Simulation summary

r2SCAN predicts that a free-standing 0.97 nm diameter [0001] nanowire of Pt2Al3 (P-3m1) (24 atoms per repeat, as Al14Pt10, 300 K, current along the wire) (remark: not checked against measurements) has a ballistic conductance at E − EF = -0.2 eV of 5.98 G₀, a ballistic conductance at E − EF = -0.1 eV of 6.11 G₀, a ballistic conductance at E − EF = +0.1 eV of 4.23 G₀ and a ballistic conductance at E − EF = +0.2 eV of 4.40 G₀.
LAK on r2SCAN geometries gives an In atom (bonded to 5 O; to 6 O without the defect; 2.90 Å from the defect) at interstitial H (charge -1; as a hydroxyl; nearest metals Ga at 2.4 Å, Ga at 2.6 Å, In at 2.7 Å, Ga at 2.9 Å and In at 2.9 Å) in a-InGaO (In:Ga = 1:2) (remark: such values missed their lab check, which had only other elements; a learned potential made the glass; metals trap two of the electrons, and in HSE06 such forms are almost never as stable as charge +1; includes a lasting rearrangement of the glass) a ¹¹⁵In quadrupolar coupling constant C_Q of 381 MHz.
HSE06 on r2SCAN geometries gives Mn substituting for Ga at the Ga-core Lomer edge dislocation in GaAs (F-43m, no. 216) (Burgers vector 1/2⟨110⟩, line along ⟨110⟩, glide plane (001), core structure: 5/7 ring, one defect per 16.0 Å of line) (remark: the same calculation in r2SCAN missed its lab check in Si; may be much too strong, as the cell's other dislocations add to the shear; the crystal between the cell's cores is strongly sheared) a binding energy to the dislocation in charge state 0 (positive = attractive) of 0.60 eV.
r2SCAN gives MoSi2 (C11b), (114)[1-10] symmetric tilt GB, Al on Si site (0.81 nm² per solute atom) (remark: not checked against measurements; the host has moments that may be an artifact; the fracture surfaces are metastable) a change in ideal work of separation per segregant atom, Rice-Wang thermodynamic model, segregant remaining at its as-fractured site (negative if embrittling) of 0.19 eV, a segregation-induced change in ideal work of fracture per unit area, solute staying at its as-cleaved site of 0.04 J m⁻² and a surface segregation energy from a substitutional site in bulk MoSi2, solute left at its as-cleaved site (negative if bound) of 0.16 eV.
r2SCAN predicts that an O atom (bonded to 1 Ga and 3 Zn at 1.86 to 2.11 Å) in In-Ga-Zn oxide (amorphous, 5:1:6 metal atomic ratio) (defect-free, melt-quenched sample 7) (remark: such values missed their lab check; a learned potential made the glass) has an oxygen-17 quadrupolar coupling C_Q of -2.50 MHz and an electric-field-gradient (EFG) asymmetry η of 0.88.
RPBE predicts that Ni diffusion in bulk hcp Ru (remark: the same calculation in r2SCAN missed its lab check) has an energy of substitutional Ni relative to the lowest-energy Ni configuration there of 0.00 eV and an energy of the Ni_Ru–V_Ru pair relative to the most stable Ni state there of 2.56 eV.
DD-RSH-CAM predicts that a Ga(Sb) center in BiSbTe3 (P2/m, no. 10) (ordered alloy) (remark: a further charge may be stable; a charge may not be stable; this method missed its lab check) has a maximum stable charge state, q_max of 0.00 e.
HSE06 on r2SCAN geometries gives interstitial B at a vacancy Frank partial dislocation in Si (Fd-3m, no. 227) (Burgers vector 1/3⟨111⟩, line along ⟨110⟩, fault plane (111), core structure: 5/7 ring, with every atom fourfold, one defect per 15.4 Å of line) (remark: not checked against measurements) a most stable charge state at the dislocation core with the Fermi level at mid-gap of -1 e, a lowest-formation-energy charge state in the bulk crystal, EF at midgap of 1 e, a charge transition level ε(+1/0) at the dislocation core, relative to the bulk VBM of 0.30 eV, a charge transition level ε(0/-1) at the dislocation core, relative to the bulk VBM of 0.48 eV and a (+1/-1) transition level above the bulk valence band maximum for the defect in bulk material of 0.89 eV.
r2SCAN+rVV10 gives an isolated Ti adatom on graphene under 3% biaxial tensile strain (remark: this method missed its lab check on barriers) a hopping barrier along the easiest diffusion direction of 0.450 eV.
r2SCAN predicts that Mo2C (Pbcn, no. 60) (ζ-Fe2N structure type, a < c < b setting, uniaxial tensile stress along [010] with all other stress components relaxed to zero) has a σ_true at 1% tensile strain of 3.82 GPa, a σ_true at 2.5% tensile strain of 9.16 GPa, a σ_true at 5% tensile strain of 17.1 GPa, a σ_true at 7.5% tensile strain of 23.6 GPa and a σ_true at 10% tensile strain of 28.8 GPa.
r2SCAN ΔSCF on r2SCAN+rVV10 geometries predicts that a surface Al atom (bonded to 4 O, and to N of the adsorbate; 1.6 Å below the adsorbate-free surface's top heavy atom) beside intact adsorbed pyridine on α-Al2O3(0001) after hydroxylation, with 5.1 OH/nm² in terminal and 5.1 OH/nm² in bridging positions (coverage 0.73 × 10¹⁴ cm⁻²) (remark: its calibration, in a metal, may not carry over; a bond of the surface opens) has an Al 2p3/2 binding energy (referenced to the vacuum level of the adsorbate-free surface, calibrated to one measured line) of 80.17 eV.
PBEsol predicts that an ordered alloy formed by replacing 1 out of every 16 Cu atoms with Ga in Cu (Fm-3m, no. 225) (charge-neutral Cu15Ga supercell (Im-3m)) has a mean lattice parameter ⟨a⟩ (host-cell basis) of 3.582 Å.
LDA on r2SCAN+rVV10 geometries gives a free-standing wurtzite (P6_3mc) GaN(0001) slab with 6 cation layers (1 each of Cl⁻ and H⁺ adsorbed on the positive and negative surfaces, respectively, per 2×2 cell of 35 Å²) (remark: not checked against measurements; unsure, as the film's gap is nearly or fully closed in r2SCAN+rVV10; without spin, though a triplet is lower in r2SCAN+rVV10; includes the effect of the field from its faces' net charge; it may have no barrier to the lower form; only metastable) a surface excess energy per unit area relative to the parent crystal and gaseous HCl at 0 K, averaged over both sides of 1.949 J m⁻², an energy relative to bulk wurtzite (P63mc) and isolated HCl at 0 K of 356.1 meV per cation and a total-energy change per pair of compensating surface charges, relative to the bare film, with HCl consumed (negative if favored) of -5.588 eV.
B3LYP-D4/C-PCM with no outer waters predicts that aqueous [La(C4H5O6)(H2O)7]²⁺ (square antiprismatic, singlet, ligand bound by 1 carboxyl O, protonated at alcohol O ×2 and carboxyl O; ligand, in any protonation state: L-tartrate) has a highest normal-mode frequency (harmonic) of 3839 cm^-1.
HSE06 gives the Ca(Al)-B(Al) complex in AlN (charge 0, spin 1/2, about Cs symmetry, nucleus: B with 3 N at 1.44 to 1.54 Å, part of the defect, 2.84 Å from the atom with the most spin) (remark: in a test radical the isotropic part was over 25% off the all-electron value) an isotropic ¹¹B hyperfine coupling constant of 0.41 MHz and an A_dip(¹¹B) (A∥ = A_iso + 2A_dip) of 0.58 MHz.
PBEsol predicts that ZB GaN containing 25% zinc and 8.33% molybdenum (cation basis) (zero external stress, random alloy modelled by one Ga32Zn12Mo4N48 SQS) (remark: not checked against measurements; an electronic state is unsure; a structure has almost no gap, so the k-mesh may be too coarse) has a relative energy (wurtzite phase = 0) of -35.1 meV per formula unit.